When MoO2Cl2 adsorbed on a full inhibitor layer of butanoic acid (bound by nPrCOOH + NH2* → C4H7O2* + NH3; 4.3 per nm²) on non-crystalline Si$_3$N$_4$ with 4.3 surface NH$_2$ and 4.3 surface NH per square nanometer (1.16 nm² cell) is calculated with transition-state theory on HSE06-D3(BJ)//r2SCAN+rVV10 (remark: not checked against measurements; one patch of a glass that a learned potential made; the slab has a lower form; with estimated vibrations), the Arrhenius activation energy of molecular desorption (400 °C) is 1.13 eV, the log10 of the rate constant of molecular desorption in s⁻¹ (250 °C) is 6.6, the log10 of the rate constant of molecular desorption in s⁻¹ (400 °C) is 9.1 and the log10 of the rate constant of molecular desorption in s⁻¹ (550 °C) is 10.6.
When MoOCl4 adsorbed on a full inhibitor layer of ethanol (bound by EtOH → C2H5O* + ½ H2; 6.7 per nm²), less one molecule per cell, on bare (110) face of tungsten (1.48 nm² cell) is calculated with transition-state theory on optB88-vdW//r2SCAN+rVV10 (remark: not checked against measurements; the inhibitors move aside, over an unknown barrier; the reference layer relaxed to a lower form; with estimated vibrations), the Arrhenius activation energy of molecular desorption (400 °C) is 3.40 eV, the log10 of the rate constant of molecular desorption in s⁻¹ (250 °C) is -14.8, the log10 of the rate constant of molecular desorption in s⁻¹ (400 °C) is -7.5 and the log10 of the rate constant of molecular desorption in s⁻¹ (550 °C) is -2.9.
We ran transition-state theory on ωB97M-V//r2SCAN+rVV10 on tetrakis(tert-butoxo)hafnium adsorbed on a full inhibitor layer of (dimethylamino)trimethylsilane (bound by SiMe3(NMe2) + H* → SiC3H9* + C2H7N; 2.5 per nm²) on a-HfO$_2$ slab with 6.7 surface OH per nm² (1.19 nm² cell) (remark: not checked against measurements; crowded by its periodic images; one patch of a glass that a learned potential made; with estimated vibrations) and found that its Arrhenius activation energy of molecular desorption (250 °C) is 1.03 eV, its log10 of the rate constant of molecular desorption in s⁻¹ (150 °C) is 8.5, its log10 of the rate constant of molecular desorption in s⁻¹ (250 °C) is 10.9 and its log10 of the rate constant of molecular desorption in s⁻¹ (350 °C) is 12.5.
When isopropoxodimethylaluminium adsorbed on a full inhibitor layer of (dimethylamino)trimethylsilane (bound by SiMe3(NMe2) + H* → SiC3H9* + C2H7N; 2.8 per nm²) on a-SiO$_2$ slab with 4.1 surface OH per nm² (1.45 nm² cell) is calculated with transition-state theory on optB88-vdW//r2SCAN+rVV10 (remark: not checked against measurements; one patch of a glass that a learned potential made; the slab has a lower form; with estimated vibrations), the Arrhenius activation energy of molecular desorption (250 °C) is 0.70 eV, the log10 of the rate constant of molecular desorption in s⁻¹ (150 °C) is 9.2, the log10 of the rate constant of molecular desorption in s⁻¹ (250 °C) is 10.8 and the log10 of the rate constant of molecular desorption in s⁻¹ (350 °C) is 11.9.
When tricarbonyl(trimethylenemethane)ruthenium adsorbed on a full inhibitor layer of 2,2,6,6-tetramethyl-3,5-heptanedione (enol) (bound by Hthd → C11H19O2* + ½ H2; 1.9 per nm²), less one molecule per cell, on bare (0001) face of ruthenium (1.57 nm² cell) is calculated with transition-state theory on r2SCAN+rVV10 (remark: not checked against measurements; with estimated vibrations), the Arrhenius activation energy of molecular desorption (250 °C) is 1.27 eV, the log10 of the prefactor of molecular desorption in s⁻¹ (250 °C) is 18.2, the log10 of the rate constant of molecular desorption in s⁻¹ (150 °C) is 3.1, the log10 of the rate constant of molecular desorption in s⁻¹ (250 °C) is 6.0 and the log10 of the rate constant of molecular desorption in s⁻¹ (350 °C) is 7.9.
When Mo(CO)6 adsorbed on a full inhibitor layer of methanethiol (bound by MeSH → CH3S* + ½ H2; 7.8 per nm²), less one molecule per cell, on bare (110) face of molybdenum (1.54 nm² cell) is calculated with transition-state theory on optB88-vdW//r2SCAN+rVV10 (remark: not checked against measurements; with estimated vibrations), the Arrhenius activation energy of molecular desorption (250 °C) is 0.49 eV, the log10 of the rate constant of molecular desorption in s⁻¹ (150 °C) is 10.5, the log10 of the rate constant of molecular desorption in s⁻¹ (250 °C) is 11.7 and the log10 of the rate constant of molecular desorption in s⁻¹ (350 °C) is 12.4.
We ran transition-state theory on r2SCAN+rVV10 on trimethylaluminium adsorbed on a full inhibitor layer of acetic acid (bound by AcOH + OH* → C2H3O2* + H2O; 5.4 per nm²), less one molecule per cell, on a-Al$_2$O$_3$ slab with 7.2 surface OH per nm² (1.11 nm² cell) (remark: not checked against measurements; one patch of a glass that a learned potential made; the reference layer relaxed to a lower form; the slab has a lower form; with estimated vibrations) and found that its Arrhenius activation energy of molecular desorption (250 °C) is 1.47 eV, its log10 of the prefactor of molecular desorption in s⁻¹ (250 °C) is 19.4, its log10 of the rate constant of molecular desorption in s⁻¹ (150 °C) is 1.8, its log10 of the rate constant of molecular desorption in s⁻¹ (250 °C) is 5.2 and its log10 of the rate constant of molecular desorption in s⁻¹ (350 °C) is 7.4.
We ran transition-state theory on optB88-vdW//r2SCAN+rVV10 on MoOCl4 adsorbed on TiN(111), with a full layer of O in the places of the next N, and H on one O in three (0.93 nm² cell) (remark: not checked against measurements; includes a rearrangement of the surface) and found that its Arrhenius activation energy of molecular desorption (250 °C) is 1.79 eV, its log10 of the rate constant of molecular desorption in s⁻¹ (150 °C) is -3.2, its log10 of the rate constant of molecular desorption in s⁻¹ (250 °C) is 0.9, its log10 of the rate constant of molecular desorption in s⁻¹ (350 °C) is 3.6 and its log10 of the rate constant of molecular desorption in s⁻¹ (450 °C) is 5.6.
We ran transition-state theory on r2SCAN+rVV10 on SiH3(NSi2H6) adsorbed on bare (111) face of copper (0.88 nm² cell) and found that its Arrhenius activation energy of molecular desorption (250 °C) is 1.38 eV, its log10 of the prefactor of molecular desorption in s⁻¹ (250 °C) is 19.1, its log10 of the rate constant of molecular desorption in s⁻¹ (150 °C) is 2.7, its log10 of the rate constant of molecular desorption in s⁻¹ (250 °C) is 5.8, its log10 of the rate constant of molecular desorption in s⁻¹ (350 °C) is 7.9 and its log10 of the rate constant of molecular desorption in s⁻¹ (450 °C) is 9.4.
We ran transition-state theory on optB88-vdW//r2SCAN+rVV10 on H2O adsorbed on a full inhibitor layer of bis(dimethylamino)dimethylsilane (bound by SiMe2(NMe2)2 + H* → SiC4H12N* + C2H7N; 2.0 per nm²) on a-TiO$_2$ slab with 4.1 surface OH per nm² (1.46 nm² cell) (remark: r2SCAN+rVV10 missed its lab check on layers' densities and losses; one patch of a glass that a learned potential made) and found that its Arrhenius activation energy of molecular desorption (250 °C) is 0.56 eV, its log10 of the rate constant of molecular desorption in s⁻¹ (150 °C) is 10.0, its log10 of the rate constant of molecular desorption in s⁻¹ (250 °C) is 11.3, its log10 of the rate constant of molecular desorption in s⁻¹ (350 °C) is 12.2 and its log10 of the rate constant of molecular desorption in s⁻¹ (450 °C) is 12.8.